Calculated properties

* Hf₃Zr₂Ti₂N₇(100) surface (space group C2/m, no. 12), 9.8 Å thick: rev-vdW-DF2 E_vac − EF 3.08 eV
* fluorite-type PtIn₂(311) surface, 5.8 Å thick: r2SCAN meta-GGA E_vac − EF 4.36 eV
* Co₂PtNi₂Al₅(110) surface (space group P4/mmm, no. 123), 8.0 Å thick: GGA-PBEsol E_vac − EF 4.94 eV
* VCo4Al5 (space group P4/mmm), (110) surface, 4.0 Å film: r2SCAN meta-GGA E_vac − EF 4.66 eV
* ScAg₂Zn(110) surface (space group P4mm, no. 99), 7.0 Å thick: DFT-LDA E_vac − EF 3.76 eV
* MgHf₂C(112̄0) surface (space group R3̄m, no. 166), 6.5 Å thick: r2SCAN+SOC E_vac − EF 3.33 eV
* Rh₃Cu(112̄0) surface (space group P6̄m2, no. 187), 6.7 Å thick: r2SCAN meta-GGA E_vac − EF 4.61 eV
* Zr2TaFe, (110) film, about 9 Å thick, with Co for the outermost Fe: HSEsol E_vac − EF 4.09 eV
* YPo(001) surface (space group Fm3̄m, no. 225), 12.5 Å thick: TM E_vac − EF 3.31 eV
* SrPtWO6 (space group P312), (11-20) surface, 10.5 Å film: GGA-PBEsol (remark: doubtful: a missing or small moment may come from starting with too little spin, or none) E_vac − EF 5.76 eV
* Zr₄C₃P(112̄0) surface (space group R3̄m, no. 166), 8.4 Å thick: GGA-PBEsol E_vac − EF 3.74 eV
* TiMnFeCo(110) surface (space group F4̄3m, no. 216), 4.0 Å thick: vdW-DF-C09 (remark: doubtful) E_vac − EF 4.12 eV
* CuAl₄(101̄1) surface (space group R3̄m, no. 166), 12.1 Å thick: GGA-PBEsol E_vac − EF 4.27 eV
* Cs2TlMnCl6 (space group Fm-3m), (110) surface, 11.2 Å film: HSE12s (remark: doubtful: this k-mesh is coarse for a metal) E_vac − EF 6.34 eV
* Sc₃Ru₂Co, (110)-oriented film, ~9 Å slab cut parallel to the {110} planes of the cubic parent structure: r2SCAN meta-GGA E_vac − EF 4.01 eV
* TiTaMoIr, (110) film, about 9 Å thick, with Ni for the outermost Ir: r2SCAN meta-GGA E_vac − EF 4.52 eV